[GGA-PBEsol] SiGe (P3m1), +3% biaxial strain in the (0001) plane: total energy per atom referenced to zero strain = 22.15 meV/atom, mean biaxial stress (tension positive) = 5.147 GPa
[GFN1-xTB (tight binding)] hexagonal-diamond Ge, +1% uniaxial strain along [1-100]: total energy per atom referenced to zero strain = 0.683 meV/atom, uniaxial tensile stress (negative in compression) = 0.916 GPa
[PET-OMat-S+D3(BJ) (machine-learned potential)] PtSnS4 (P-3m1), +4.5% uniaxial strain along [1-100], other dimensions held: total energy per atom referenced to zero strain = 18.99 meV/atom, uniaxial tensile stress (negative in compression) = 6.558 GPa
[GGA-PBEsol] TiPbSc2O6 (R3), +2.4% biaxial strain in the (0001) plane: total energy per atom referenced to zero strain = 13.47 meV/atom, mean biaxial stress (tension positive) = 7.241 GPa
[PET-MAD-S 1.6 (machine-learned potential)] RaLi2GeSe4 (I-42m), +1.6% biaxial strain in the (001) plane, other dimensions held: total energy per atom referenced to zero strain = 3.575 meV/atom, mean biaxial stress (tension positive) = 1.255 GPa
[PET-OMat-S (machine-learned potential)] B2PAs (Pmc21), -1.2% biaxial strain in the (001) plane: total energy per atom referenced to zero strain = 4.708 meV/atom, mean biaxial stress (tension positive) = -5.028 GPa
[SevenNet-0+D3(BJ) (machine-learned potential)] Li2H4O2BrI (Pmm2), +1% uniaxial strain along [001], other dimensions held: total energy per atom referenced to zero strain = 0.196 meV/atom, uniaxial tensile stress (negative in compression) = 0.455 GPa
[r²SCAN] GeSi3C3Sn (Cm), +1% biaxial strain in the (010) plane, other dimensions held: total energy per atom referenced to zero strain = 3.104 meV/atom, mean biaxial stress (tension positive) = 3.632 GPa